DFT results

When a freestanding sheet of TiSSe (P3m1) (1L) is calculated with MS2, the work function is 5.44 eV.
We ran DFT (PBE) on the (100) surface plane of niobium manganese germanide (NbMnGe4) (C2/m) (16.8 Å thick) and found that its work function is 4.47 eV.
When the (010) surface plane of platinum nickel silicide (Pt3NiSi4) (P21/m) (5.3 Å thick) is calculated with DFT (PBEsol), the work function is 4.77 eV.
We ran PW91 on Si2CGe(11-20) surface (R3m) (5.3 Å thick) and found that its work function is 4.90 eV.
We ran r2SCAN meta-GGA on B2 RuAl(110) surface (10.6 Å thick) and found that its work function is 4.77 eV.
We ran LAK on hexagonal CrSi2(0001) surface (10.5 Å thick) (remark: doubtful) and found that its work function is 4.14 eV. Experimentally, CrSi2 (P6222) has a work function of 3.7 eV.
We ran DFT (PBEsol) on the (11-20) surface plane of aluminum boride (AlB2) (P6/mmm) (4.5 Å thick) and found that its work function is 5.03 eV.
We ran DFT-LDA on the (010) surface plane of hafnium tin oxide (HfSnO4) (Cmmm) (3.4 Å thick) and found that its work function is 6.10 eV.
We ran DFT (PBE) on TaAsP(100) surface (C2/m) (4.0 Å thick) and found that its work function is 5.14 eV.
When a (001) thin film of barium silicide (BaSi) (approximately 10 Å thick) is calculated with r2SCAN meta-GGA, the work function is 2.47 eV.
We ran PW91 on the (001) surface of WMo (Pmmm) (4.4 Å film) and found that its work function is 4.53 eV.
We ran r²SCAN+rVV10 on a freestanding sheet of TiPtSe2Te2 (Pm) (number of layers: 2) (remark: doubtful) and found that its work function is 4.41 eV.
When the (11-20) surface of K2Ge2CS (P3m1) (5.2 Å film) is calculated with PBE+D3(BJ), the work function is 1.48 eV.
We ran HSE06 hybrid DFT on a (010) thin film of AlBN2 (slab thickness of about 10 Å, indexed in the ordered cell, Al atoms nearest the surface replaced with In) (remark: doubtful: this k-mesh is coarse for a metal) and found that its work function is 4.07 eV.
We ran DFT (PBEsol) on body-centered tetragonal In(101) surface (16.2 Å thick) and found that its work function is 3.92 eV. Measurements on In (tetragonal, In type, I4/mmm) find a work function of 4.08 eV.
We ran DFT (PBEsol) on intermetallic Ti2Ga(10-10) surface (P63/mmc) (11.6 Å thick) and found that its work function is 3.92 eV.
We ran DFT (PBEsol) on the (10-10) surface plane of indium bismuth telluride (In2BiTe3) (P-3m1) (11.5 Å thick) and found that its work function is 4.13 eV.
We ran WC on L12 PdCu3(111) surface (Pm-3m) (6.4 Å thick) and found that its work function is 5.01 eV.
We ran PW91 on the (010) surface plane of titanium iridium oxide (TiIrO4) (Cmmm) (9.8 Å thick) and found that its work function is 6.06 eV.
When a (110) thin film of Co (approximately 9 Å thick) is calculated with DFT (PBE), the work function is 4.45 eV.
We ran DFT (PBEsol) on zincblende FeN(110) surface (F-43m) (4.4 Å thick) (remark: doubtful) and found that its work function is 4.85 eV.
We ran DFT (PBE) on hexagonal MoP(11-20) surface (8.0 Å thick) and found that its work function is 4.50 eV.
We ran DFT (PBEsol) on orthorhombic Ag3Sn(100) surface (4.8 Å thick) and found that its work function is 4.43 eV.
When intermetallic AgCuAl2(110) surface (P4mm) (4.0 Å thick) is calculated with DFT (PBEsol), the work function is 4.40 eV.
We ran DFT (PBE) on intermetallic RuMo(11-20) surface (R-3m) (5.5 Å thick) and found that its work function is 4.29 eV.
We ran DFT (PBEsol) on the (110) surface of Fe3Ni (Fm-3m) (7.9 Å film) and found that its work function is 4.91 eV.
When CsCl-type ZrOs(110) surface (7.0 Å thick) is calculated with r2SCAN meta-GGA, the work function is 4.49 eV.
We ran DFT (PBEsol) on a (100) thin film of intermetallic RuCo2 (t_film ≈ 9 Å, surface ∥ parent {10-12}_hex, Ir replacing the outermost Co) and found that its work function is 5.19 eV.
When the (110) surface of HfZrN2 (P4/mmm) (9.1 Å film) is calculated with DFT (PBEsol), the work function is 2.22 eV.
We ran optB88-vdW on intermetallic Pt3Hg(111) surface (Pm-3m) (6.9 Å thick) and found that its work function is 5.10 eV.
We ran WC on intermetallic PtNi3Al4(110) surface (P4/mmm) (10.2 Å thick) and found that its work function is 4.70 eV.
When a (010) thin film of titanium germanide (TiGe2) (ca. 11 Å thick, outermost germanium exchanged for silicon) is calculated with DFT-LDA, the work function is 4.80 eV.